Task: estimate the TM result for SbZr3 in #59.
Answer: density of states within about 0.2 eV of the Fermi level 0.982 states/eV per atom

Task: estimate the rVV10 result for GaIn3SSeTe2 in #8.
Answer: volume 32.4 Å³ per atom

Q: What does PBEsol give for Li2Na2O4Sn in #12 (+1.5% uniaxial strain along [100])?
A: The theoretical band gap is 2.16 eV.

Task: estimate the MS-PBEl result for GeSi7Ta2W2 in #107.
Answer: formation energy -0.28 eV per atom

Task: estimate the PBEsol result for LiLuS2 in #166 (remark: without LO-TO splitting).
Answer: highest zone-center phonon 291 cm⁻¹

Task: estimate the PBEsol+SOC result for Co2InTa in #225.
Answer: magnetic moment 0.50 μB per atom

Q: What does HSE06 give for InPt5 in #189 (+0.8% biaxial strain in the (0001) plane) (remark: without LO-TO splitting)?
A: The highest zone-center phonon is 177 cm⁻¹.

Task: estimate the LDA result for calcium metavanadate (CaV2O6) in #12 (-4.5% biaxial strain in the (001) plane, other dimensions held).
Answer: energy relative to the unstrained cell 20.09 meV/atom and mean in-plane stress, positive in tension -4.712 GPa

Task: estimate the PBEsol result for orthorhombic barium disilicide (+1.6% biaxial strain in the (010) plane, other dimensions held) (remark: doubtful).
Answer: static dielectric constant 20.3

Q: What does PBE0-1/3 give for ordered Cd0.75Zn0.25Te in #38 (-1.5% uniaxial strain along [100])?
A: The theoretical band gap is 2.71 eV.

Task: estimate the PBEsol result for GeN4SnZn2 in #82 (remark: doubtful).
Answer: mean electronic relative permittivity 7.427 and long-wavelength refractive index (mean over directions) 2.725

Task: estimate the vdW-DF-C09 result for SnSTe in F-43m (remark: doubtful: it includes the strain energy of another functional's geometry).
Answer: formation energy -0.35 eV per atom

Task: estimate the PBEsol result for Ca2O3V in #71 (+1.6% uniaxial strain along [010]).
Answer: highest zone-centre vibration of the computed cell 488.3 cm⁻¹, largest spin moment on one atom 2.109 μB, energy relative to the unstrained cell 2.459 meV/atom and uniaxial stress, positive in tension 4.035 GPa

Task: estimate the PBEsol result for LaTaN2O in Pmc21 (remark: doubtful).
Answer: hole mass (harmonic mean over directions) 1.482 m_e

Task: estimate the HSE06 result for SnPbGe3Si3 in Pm (+2% biaxial strain in the (001) plane).
Answer: volume 25.7 Å³ per atom

Q: What does r²SCAN give for NiIr5 in P-6m2?
A: The volume is 13.7 Å³ per atom.